First-principles data

gallium arsenide, N interstitial migration, path: the lowest for long-range travel, charge 0; HSE06; diffusion barrier: 1.26 eV
adsorbed vanadium atom on the Al-terminated (101) facet of Al$_3$V in the D0_22 phase, ideal cut, lowest-energy termination; RPBE (remark: the same calculation in r2SCAN missed its lab check on pure metals' adatoms; its lowest form is V on Al's site plus Al adatom; uses lower magnetic states in which it wasn't relaxed; this ideal face wouldn't be stable in equilibrium); diffusion barrier E$_m$ along [010]: 1.23 eV; Q$_∥$ (E$_f$ + E$_m$) for diffusion parallel to [010], stoichiometric crystal at 300 °C: 1.47 eV; E$_{TS}$ − E(unreconstructed defect) for migration along [010]: 0.70 eV
rhodium (Fm-3m), Li diffusion via vacancies, on Rh's site, paired with a vacancy of Rh; RPBE on r²SCAN geometries (remark: not checked against measurements); 3D migration barrier: 1.52 eV; energy of the highest solute–vacancy exchange transition state above the lowest-energy solute–vacancy pair: 0.49 eV; E$_b$(solute–vacancy), with E$_b$ > 0 for attraction: 0.04 eV
iridium monosilicide (Pnma), native Si interstitial; PBEsol (remark: the same calculation in r2SCAN missed its lab check on diffusion in compounds; the perfect crystal would probably distort at 0 K; a lower path may exist; the crystal distorts easily, so it may depend on the cell); a-axis diffusion barrier: 1.33 eV
Ti2AlN (P63/mmc), Cu migration by the interstitial mechanism; RPBE on r²SCAN geometries (remark: not checked against measurements); E$_m$ in the (001) plane: 0.54 eV; upper bound on the 3D migration barrier: 5.99 eV; solution energy at the highest saddle point, relative to bulk Cu: 1.72 eV
monoclinic HfO2 (P21/c), Ar migration by the interstitial mechanism, path: the lowest for long-range travel within one plane, charge 0; PBEsol (remark: not checked against measurements); diffusion barrier: 2.43 eV; ΔV$_m$ (> 0 if the migration barrier rises under compression): 8.7 Å³; dE_m/dε for in-plane biaxial strain, (001) plane (ε > 0 in tension): -249 meV/%; strain coefficient of the migration energy under uniaxial tension along [100]: -69 meV/%
4H-silicon carbide (P6$_3$mc), diffusion of the Se$_{\mathrm{Si}}$-V$_{\mathrm{Si}}$ complex, path: the lowest for long-range travel within one plane, charge +1; r2SCAN (remark: not checked against measurements); diffusion barrier: 5.97 eV
lithium aluminide (Fd-3m), native Li interstitial; PBEsol (remark: the same calculation in r2SCAN missed its lab check on diffusion in compounds); diffusion barrier: 0.13 eV
hafnium monosilicide (Pnma), V_Hf–V_Si complex; PBEsol (remark: the same calculation in r2SCAN missed its lab check on diffusion in compounds); E$_m$ along b: 1.66 eV; total diffusion barrier along the b axis including defect formation, at stoichiometry and 300 °C: 5.76 eV
copper (Fm-3m), Ti diffusion via vacancies, on Cu's site, paired with a vacancy of Cu; optB86b-vdW on r²SCAN geometries (remark: not checked against measurements); 3D migration barrier: 0.68 eV; energy of the highest solute–vacancy exchange transition state above the lowest-energy solute–vacancy pair: 0.56 eV; E$_b$(solute–vacancy), with E$_b$ > 0 for attraction: 0.05 eV
diffusion of the Si vacancy along the (114)[1-10] symmetric tilt grain boundary in C11b WSi2; r2SCAN (remark: not checked against measurements); diffusion barrier along [1-10]: 0.46 eV; diffusion barrier along [22-1]: 2.24 eV; lowest-direction migration energy relative to bulk: -0.23 eV; migration barrier in the easiest direction minus the bulk's, plus the segregation energy: -2.38 eV
Mo2C (Pbcn), Cu migration by the vacancy mechanism, on Mo's site, paired with a vacancy of Mo, axes a < c < b; optB86b-vdW on r²SCAN geometries (remark: not checked against measurements; activation energies built on it missed their lab check); diffusion barrier along [001]: 2.79 eV; upper-bound migration barrier for diffusion in the (010) plane: 2.83 eV; upper bound on the 3D migration barrier: 2.90 eV; energy of the highest solute–vacancy exchange transition state above the lowest-energy solute–vacancy pair: 1.02 eV